Task: estimate the RPBE//rev-vdW-DF2 result for the loss of one O atom from adsorbed CFO to the Ru(0001) surface, leaving CF* and O*, at an oxygen precoverage of 9.8 atoms per nm² (A = 1.02 nm²) (remark: the barrier may be too high, as the path starts above the reactants' lowest state; the layer rearranges into a higher form than its reference, and a lower one may exist).
Answer: barrier height from the adsorbed reactant to the transition state 1.69 eV, activation energy of the reverse reaction from the separately adsorbed products 1.57 eV and ΔΔE_TS (covered − clean, each vs. gas phase) 1.23 eV

Q: What does rev-vdW-DF2 give for the reaction Ir(MeCp)(chd)* → Ir(cyclo[C(CH2)CHCHCHCH])(chd)* + H* on Ir(211) precovered with 7.7 NH per nm² (1.82 nm² cell, chd: 1,3-cyclohexadiene) (remark: this method missed its lab check on clean surfaces' barriers; an adsorbate's ring lies on the surface, and has nearly left its metal)?
A: The barrier height from the adsorbed reactant to the transition state is 0.98 eV.

Task: estimate the r²SCAN+rVV10//rev-vdW-DF2 result for the surface reaction CHCN_ads → CH_ads + CN_ads at the Al/Ru-terminated (110) surface of RuAl (remark: the same calculation in rev-vdW-DF2 missed its lab check; the slab's lower magnetic state isn't used).
Answer: barrier height from the adsorbed reactant to the transition state 0.45 eV

Q: What does rev-vdW-DF2 give for the surface reaction Hf(HBr)NBr2_ads → HfNBr2_ads + HBr_ads at the Hf/N-terminated (100) surface of HfN (remark: this method missed its lab check; freeing the products takes more than this barrier; a reactant or product has no intact minimum)?
A: The barrier height from the adsorbed reactant to the transition state is 0.05 eV.

Task: estimate the RPBE//rev-vdW-DF2 result for the reaction Rh(acac)3* → Rh(CH3C(O)CHC(CH2)O)(acac)2* + H* on Rh(211) precovered with 0.6 CH3 per nm² (1.78 nm² cell, acac: acetylacetonate).
Answer: barrier height from the adsorbed reactant to the transition state 1.30 eV and ΔΔE_TS (covered − clean, each vs. gas phase) 0.04 eV

Q: What does RPBE//rev-vdW-DF2 give for the reaction MoO2(acac)2* → MoO2(CH3C(O)CC(CH3)O)(acac)* + H* on Mo(110) precovered with 9.1 NH per nm² (1.75 nm² cell, acac: acetylacetonate) (remark: the layer rearranges into a higher form than its reference, and a lower one may exist; the layer has a lower arrangement that the search missed)?
A: The barrier height from the adsorbed reactant to the transition state is 0.89 eV.

Q: What does optB88-vdW//rev-vdW-DF2 give for the loss of one Cl atom from adsorbed SiCl2F2 to the Si/Ti-terminated Ti5Si3(0001) surface, leaving SiClF2* and Cl* (remark: the same calculation in rev-vdW-DF2 missed its lab check; the program warned about an electronic state; the barrier may be too low, as DFT didn't follow the whole path; it probably has a faster way to split)?
A: The barrier height from the adsorbed reactant to the transition state is 0.25 eV and the transition-state energy referenced to the vapour-phase reactant is -1.94 eV.

Q: What does RPBE//rev-vdW-DF2 give for the dissociation of adsorbed CH3F into adsorbed CH3 and F on Mo/Si-terminated tetragonal MoSi2(110)?
A: The barrier height from the adsorbed reactant to the transition state is 0.87 eV and the transition-state energy referenced to the vapour-phase reactant is 0.91 eV.

Task: estimate the optB88-vdW//rev-vdW-DF2 result for C2H5(ads) → C2H4(ads) + H(ads) on Al-terminated NiAl(100) (remark: the same calculation in rev-vdW-DF2 missed its lab check).
Answer: barrier height from the adsorbed reactant to the transition state 1.07 eV

Task: estimate the r²SCAN+rVV10//rev-vdW-DF2 result for the elementary step CCCHCCF* → CCCHCC* + F* on the Al/Cu-terminated θ-CuAl2(101) surface (remark: the same calculation in rev-vdW-DF2 missed its lab check).
Answer: barrier height from the adsorbed reactant to the transition state 0.49 eV